Computed values

At the HSE level, carbon on the oxygen site with added hydrogen near the interface of a-HfO2 on a-InGaZn4O7 (depth in a-HfO2 = 0.2 Å, relative to interface 1) (remark: one site in one model; the glass itself may hold the carrier; the passivant doesn't stay bonded at the defect; includes a wider rearrangement of the stack; an unsure charge correction; this method missed its lab check) shows a thermodynamic transition level ε(+7/+5) relative to the valence band maximum of amorphous InGaZn4O7 of 2.11 eV.
According to TASK, interstitial O near the a-Al2O3/a-InGaZn4O7 interface (d = 0.1 Å from interface 1 into a-Al2O3, bonding: 2 O (q = +2), 2 Al + 3 Zn (q = -2)) (remark: one site in one model; a metastable level in HSE06; the glass itself may hold the carrier; includes a wider rearrangement of the stack; the defect moves or rebonds away from this site; not converged with the cell's size; the same calculation in HSE06 missed its lab check) has a thermodynamic transition level ε(-1/-2) relative to the valence band maximum of amorphous InGaZn4O7 of 0.54 eV.